Simulation summary

[r2SCAN+rVV10] unsupported 5-cation-layer Hf0.5Zr0.5O2 (101) slab cleaved from the tetragonal P42/nmc phase, orientation given in the axes of a 3.6 × 3.6 × 5.2 Å cell, Hf planes alternating with Zr planes, 3 NH3 per surface, in-plane cell area 45 Å² (remark: not checked against measurements; it may have no barrier to the lower form; sensitive to the arrangement of H; only metastable): average NH3 Bader charge on the termination with the higher vacuum level (species bound to 1 cation) = 0.03 e